Crystal  Symmetry  Theory  Magnetic moment [μB/atom]
PtTe6  R-3  r2SCAN+rVV10  0.00
Nb2BaO6  R3m  r2SCAN+rVV10  0.00
Pd4Si  Cmmm  r2SCAN meta-GGA  0.00
Li2VO3  C2/m  r2SCANh  0.00